Simulation summary

| formula | space group | system | method | remark | result |
|---|---|---|---|---|---|
| copper | Fm3̄m | Ni-F complex formed by replacing two Cu atoms with one Ni and one F, 2.07 Å pair in a 108-site cell, parent sites 2.53 Å apart, 4 host atoms common to both first shells | PBEsol on rescaled r2SCAN geometries | the same calculation in r2SCAN missed its lab check on indium's pairs in Cu and Ag | Eb (positive if bound) -0.121 eV |
| nickel monosilicide | Pnma | carbon-oxygen complex with each atom occupying its own nickel vacancy in an off-centre position, MnP structure type, 96-site cell, separated by 3.21 Å (3.34 Å between the unrelaxed lattice sites), 1 common host neighbour(s), C with 4 Si and 1 Ni neighbours, O with 3 Si neighbours | r²SCAN | not checked against measurements; may include binding to the vacancies beside the guests; the interaction reaches far, so further shells and periodic images may matter | Eb (positive if bound) -0.224 eV |
| ruthenium | P6₃/mmc | Ti-F complex (substitutional Ti and off-center substitutional F on two Ru sites), 96-site cell, d_pair = 1.98 Å, site-to-site distance 2.65 Å, 2 host neighbors in common, CN(F–Ru) = 2 | PBEsol on rescaled r2SCAN geometries | the same calculation in r2SCAN missed its lab check on indium's pairs in Cu and Ag; may include binding to the vacancy beside F; the interaction reaches far, so further shells and periodic images may matter | Eb (positive if bound) 0.963 eV |
| ruthenium aluminide | Pm3̄m | C_i-O_i defect pair, CsCl structure type, 108 lattice sites, pair separation 3.66 Å, no common host nearest neighbours, C with 2 Al and 4 Ru nearest neighbours, O with 2 Al and 2 Ru | r²SCAN | not checked against measurements | Eb (positive if bound) -0.127 eV |
| Mo | Im-3m | Ta-O pair (Ta on Mo's site and interstitial O), 108-site supercell, 3.76 Å apart, sharing no host neighbours, O beside 4 Mo | r²SCAN | not checked against measurements | Eb (positive if bound) 0.027 eV |
| one Pb atom on free-standing monolayer 1T-PtSe2 with one Se vacancy in the upper face | - | - | RPBE on r2SCAN+rVV10 geometries | the same calculation in r2SCAN+rVV10 missed its lab check; may not be converged | −ΔE_ads at the most stable site, relative to the free atom 2.76 eV; saddle-point energy for permeation relative to the free atom -0.23 eV; energy of the lowest-energy site referenced to the adatom on the pristine sheet -1.75 eV; energy change from an adatom on the pristine sheet to the transition state for crossing the sheet 0.77 eV |
| isolated In atom on free-standing monolayer 1H-MoS₂ stretched biaxially by 2%, with two closest-spaced S vacancies on opposite faces | - | - | rev-vdW-DF2 on r2SCAN+rVV10 geometries | the same calculation in r2SCAN+rVV10 missed its lab check | −ΔE_ads at the most stable site, relative to the free atom 2.52 eV; saddle-point energy for permeation relative to the free atom 0.44 eV; energy of the lowest-energy site referenced to the adatom on the pristine sheet -0.94 eV; energy change from an adatom on the pristine sheet to the transition state for crossing the sheet 2.01 eV |
| one F atom on free-standing monolayer h-BN with a single N vacancy | - | the relaxed defect's two sides differ, and one is called the upper | HSE06-D3(BJ) on r2SCAN+rVV10 geometries | barely checked against measurements | energy required to remove the atom from its most stable site to the free-atom state 6.59 eV; energy relative to ½ F₂, at its deepest site -5.83 eV; energy of the deepest site relative to adsorption on the pristine sheet -5.50 eV |